DFT results

[DFT (PBE)] NaHg, (001) film, about 8 Å thick, with Ga for the outermost Hg: density of states within about 0.2 eV of the Fermi level = 0.805 states/eV per atom
[DFT (PBEsol)] CaCuAlSb2 (space group P3m1): density of states within about 0.2 eV of the Fermi level = 0.110 states/eV per atom
[DFT (PBE)] B2 MgLi (space group Pm-3m): density of states within about 0.2 eV of the Fermi level = 0.412 states/eV per atom, mean Fermi velocity = 9.235 10⁵ m/s
[revPBE] Li3Ga2(0001) slab (space group R-3m), d_slab = 4.6 Å: density of states within about 0.2 eV of the Fermi level = 0.542 states/eV per atom
[DFT (PBE)] PdAu(11-20) slab (space group R-3m), d_slab = 4.2 Å: density of states within about 0.2 eV of the Fermi level = 1.026 states/eV per atom
[r2SCAN meta-GGA] KNi2S2 (space group I4/mmm): density of states within about 0.2 eV of the Fermi level = 0.815 states/eV per atom, spin polarisation near the Fermi level = -36.80 %, largest spin moment on one atom = 0.856 μB
[MS2] rock-salt TaC (space group Fm-3m), (001) surface, 4.4 Å film: density of states within about 0.2 eV of the Fermi level = 0.361 states/eV per atom
[DFT (PBE)] PbGeO4, slab cut parallel to the (010) plane, approximately 10 Å in thickness, {110}-oriented in the parent tetragonal frame, selenium in place of the outermost oxygen: density of states within about 0.2 eV of the Fermi level = 0.328 states/eV per atom
[DFT (PBEsol)] Co3Pd2, slab cut parallel to the (001) plane, ~8 Å thick ({210} of the parent cubic lattice), outermost Pd replaced by Ni: density of states within about 0.2 eV of the Fermi level = 1.368 states/eV per atom, spin polarisation near the Fermi level = -76.89 %, largest spin moment on one atom = 1.869 μB
[DFT (PBEsol)] orthorhombic ruthenium diboride(100) slab, d_slab = 4.3 Å: density of states within about 0.2 eV of the Fermi level = 0.455 states/eV per atom
[DFT-LDA] Pt2GeSi (space group P21/c), (001) surface, 11.0 Å film: density of states within about 0.2 eV of the Fermi level = 0.356 states/eV per atom
[DFT (PBE)] Na3Pb2(110) slab (space group C2/m), d_slab = 5.1 Å (remark: doubtful): density of states within about 0.2 eV of the Fermi level = 0.437 states/eV per atom